Calculated properties

ωB97M-V//ωB97X-D3(BJ) gives the gas-phase ligand exchange Rh(CH2CHCH2)(CO)2 + AlH3 → RhH(CO)2 + AlH2(CH2CHCH2) (remark: not checked against measurements) a reaction enthalpy at 298 K of 87.5 kJ/mol, a Gibbs energy of reaction at 100 °C and 1 bar of 69.4 kJ/mol, a Gibbs energy of reaction at 200 °C and 1 bar of 64.1 kJ/mol, a Gibbs energy of reaction at 300 °C and 1 bar of 58.7 kJ/mol and a Gibbs energy of reaction at 400 °C and 1 bar of 53.3 kJ/mol.

PW6B95-D3(BJ)//ωB97X-D3(BJ) gives the homogeneous gas-phase protolytic reaction between NbF5 and HCOOH producing Nb(HCOO)F4 and HF (remark: the same calculation in ωB97M-V missed its lab check on transition metals' reaction enthalpies) a reaction enthalpy at 298 K of 10.7 kJ/mol.

ωB97M-V//ωB97X-D3(BJ) predicts that the O-transfer channel of the gas-phase MoCl4 + N2O reaction leading to MoOCl4 + N2 (remark: this method missed its lab check on transition metals' reaction enthalpies) has a reaction enthalpy at 298 K of -254.8 kJ/mol, a Gibbs energy of reaction at 100 °C and 1 bar of -247.5 kJ/mol, a Gibbs energy of reaction at 200 °C and 1 bar of -246.3 kJ/mol, a Gibbs energy of reaction at 300 °C and 1 bar of -245.3 kJ/mol and a Gibbs energy of reaction at 400 °C and 1 bar of -244.4 kJ/mol.

PBE0-D3(BJ)//ωB97X-D3(BJ) predicts that the gas-phase protolysis Co(tmeda)Cl2 + HCOOH → Co(tmeda)(HCOO)Cl + HCl (tmeda: tetramethylethylenediamine) (remark: the same calculation in ωB97M-V missed its lab check on transition metals' reaction enthalpies) has a reaction enthalpy at 298 K of 33.3 kJ/mol.

PBE0-D3(BJ) predicts that the gas-phase reaction SnCl3(OiPr) → SnCl3(OH) + propene (remark: not checked against measurements) has a reaction enthalpy at 298 K of 73.8 kJ/mol and a reaction entropy at 298 K and 1 bar of 191 J/(mol K).

r2SCAN-D4//ωB97X-D3(BJ) predicts that the gas-phase oxidative addition MoCp2 + H2O → MoHCp2(OH) (remark: the same calculation in ωB97M-V missed its lab check on transition metals' reaction enthalpies) has a reaction enthalpy at 298 K of -93.9 kJ/mol.

rev-vdW-DF2//PBE0-D3(BJ) gives the gas-phase reaction PtF4 → PtF3 + F (remark: not checked against measurements; spin-orbit coupling is treated only roughly) a reaction enthalpy at 298 K of 358.7 kJ/mol.

PW6B95-D3(BJ)//ωB97X-D3(BJ) gives the gas-phase ligand exchange RuCl4 + BH3 → RuHCl3 + BH2Cl (remark: not checked against measurements; a ground state's spin is unsure) a reaction enthalpy at 298 K of -78.3 kJ/mol.

ωB97M(2)//PBE0-D3(BJ) gives the gas-phase reaction Al(CH3CH(CH2)CH3)2(CH3O) → Al(CH3CH(CH2)CH3)(CH3CHCH2)(CH3O) + CH3 (remark: not checked against measurements) a reaction enthalpy at 298 K of 339.7 kJ/mol.

r2SCAN-D4//PBE0-D3(BJ) predicts that the gas-phase reaction CH2NH → CHNH + H (remark: not checked against measurements) has a reaction enthalpy at 298 K of 381.4 kJ/mol.

PBE0-D3(BJ) gives the gas-phase reaction BiH2(OiPr) → BiH3 + Me2CO (remark: not checked against measurements) a reaction enthalpy at 298 K of 42.1 kJ/mol and a reaction entropy at 298 K and 1 bar of 157 J/(mol K).

rev-vdW-DF2//PBE0-D3(BJ) gives the gas-phase reaction Si(CH3)3(OC(CF3)(CHC(CF3)(O))) → Hhfac + Si(CH2)(CH3)2 (Hhfac: hexafluoroacetylacetone (enol)) (remark: not checked against measurements) a reaction enthalpy at 298 K of 267.4 kJ/mol.

CCSD(T)//PBE0-D3(BJ) gives the gas-phase reaction HfCp2Cl2 + HF → HfCpFCl2 + CpH (remark: not checked against measurements) a reaction enthalpy at 298 K of -32.9 kJ/mol.

ωB97M(2)//PBE0-D3(BJ) predicts that the gas-phase reaction Ge(NMe2)4 + HF → GeF(NMe2)3 + HNMe2 (remark: not checked against measurements) has a reaction enthalpy at 298 K of -58.2 kJ/mol.

PBE0-D3(BJ) gives the gas-phase reaction TiCp2Me2 + H2 → TiCp2HMe + CH4 (remark: not checked against measurements) a reaction enthalpy at 298 K of -49.8 kJ/mol and a reaction entropy at 298 K and 1 bar of 34 J/(mol K).

ωB97M(2)//PBE0-D3(BJ) gives the gas-phase reaction BH2N(CH3)2 → CH3NCH2 + BH3 (remark: not checked against measurements) a reaction enthalpy at 298 K of 261.7 kJ/mol.

PBE0-D3(BJ) predicts that the gas-phase reaction Al(N(CH3)2)(CH3)2 → AlH(CH3)2 + CH3NCH2 (remark: the same calculation in ωB97M-V missed its lab check) has a reaction enthalpy at 298 K of 196.9 kJ/mol and a reaction entropy at 298 K and 1 bar of 174 J/(mol K).

PW6B95-D3(BJ)//ωB97X-D3(BJ) gives the gas-phase abstraction Pt(CH3)2(cod) + OH → Pt(CH2)(CH3)(cod) + H2O (cod: 1,5-cyclooctadiene) (remark: the same calculation in ωB97M-V missed its lab check on transition metals' reaction enthalpies) a reaction enthalpy at 298 K of -85.7 kJ/mol.

CCSD(T)//PBE0-D3(BJ) predicts that the gas-phase reaction BiBr3 + H2O → BiBr2(OH) + HBr (remark: not checked against measurements) has a reaction enthalpy at 298 K of 78.1 kJ/mol.

CCSD(T)//ωB97X-D3(BJ) predicts that the gas-phase abstraction RhCl3 + H → RhCl2 + HCl (remark: the same calculation in ωB97M-V missed its lab check on transition metals' reaction enthalpies; a ground state's spin is unsure; a large T1 diagnostic) has a reaction enthalpy at 298 K of -230.2 kJ/mol.

r2SCAN-D4//ωB97X-D3(BJ) (ωB97X-V for some structures) gives the oxidative addition reaction Ru(C6H6) + SiH2Cl2 → RuH(SiHCl2)(C6H6) in the gas phase (remark: the same calculation in ωB97M-V missed its lab check on transition metals' reaction enthalpies) a reaction enthalpy at 298 K of -269.5 kJ/mol.

r2SCAN-D4//PBE0-D3(BJ) predicts that the gas-phase reaction Mn(acac)2 + H2O → Mn(OH)(acac) + Hacac (acac: acetylacetonato) (remark: not checked against measurements) has a reaction enthalpy at 298 K of 100.0 kJ/mol.

CCSD(T)//ωB97X-D3(BJ) gives InCl3 + AlI3 → InCl2I + AlClI2 (gas-phase ligand exchange) (remark: not checked against measurements) a reaction enthalpy at 298 K of -41.3 kJ/mol.

r2SCAN-D4//ωB97X-D3(BJ) predicts that Ni(CH2CHCH2)2 + SiH2Cl2 → Ni(CH2CHCH2)Cl + SiH2ClCH2CHCH2 (gas-phase ligand exchange) (remark: not checked against measurements) has a reaction enthalpy at 298 K of 77.0 kJ/mol.

PBE0-D3(BJ)//ωB97X-D3(BJ) gives the gas-phase insertion BBr3 + SiCl2 → BBr2SiBrCl2 a reaction enthalpy at 298 K of -167.6 kJ/mol.

PBE0-D3(BJ)//ωB97X-D3(BJ) gives the gas-phase reaction CH3CH2SH + cyclo[NHSiH2NHSiH2] → CH3CH2SSiH2NHSiH2NH2 (second reactant: a molecular model of a silazane ring of two Si; surface modeled: silicon nitride) (remark: not checked against measurements; a structure keeps a stray imaginary mode) a reaction enthalpy at 298 K of -98.5 kJ/mol.

PBE0-D3(BJ)//ωB97X-D3(BJ) predicts that the gas-phase reaction Mo(CO)5 + SiF(OH)(OSiH3)2 → MoH(OSiF(OSiH3)2)(CO)5 (second reactant: a molecular model of a silanol beside a fluoride; surface modeled: silica) (remark: not checked against measurements; the product's new H bridges the metal and a ligand's carbon) has a reaction enthalpy at 298 K of 20.5 kJ/mol.

PBE0-D3(BJ)//ωB97X-D3(BJ) predicts that the oxidative addition reaction RhCl(CO)2 + H2O → RhH(OH)Cl(CO)2 in the gas phase (remark: the same calculation in ωB97M-V missed its lab check on transition metals' reaction enthalpies) has a reaction enthalpy at 298 K of 37.9 kJ/mol.

CCSD(T)//PBE0-D3(BJ) predicts that the gas-phase reaction CrCp2 + H2O → CrCp(OH) + CpH (remark: not checked against measurements; a ground state's spin is unsure; the program warned about an electronic state) has a reaction enthalpy at 298 K of 65.7 kJ/mol.

ωB97M-V//ωB97X-D3(BJ) gives the gas-phase addition MoOCl3 + SiH4 → Mo(SiH3)(OH)Cl3 (remark: not checked against measurements) a reaction enthalpy at 298 K of 48.5 kJ/mol, a Gibbs energy of reaction at 100 °C and 1 bar of 102.0 kJ/mol, a Gibbs energy of reaction at 200 °C and 1 bar of 116.0 kJ/mol, a Gibbs energy of reaction at 300 °C and 1 bar of 129.5 kJ/mol and a Gibbs energy of reaction at 400 °C and 1 bar of 142.7 kJ/mol.

r2SCAN+rVV10//PBE0-D3(BJ) predicts that the gas-phase reaction cyclo[C(CH3)CH2CH2CH2CH] → cyclo[C(CH3)CHCH2CHCH] + H2 (remark: not checked against measurements) has a reaction enthalpy at 298 K of 101.6 kJ/mol.

ωB97M(2)//PBE0-D3(BJ) gives the gas-phase reaction Ge(OiPr)4 + NH3 → Ge(NH2)(OiPr)3 + iPrOH (remark: not checked against measurements) a reaction enthalpy at 298 K of 32.0 kJ/mol.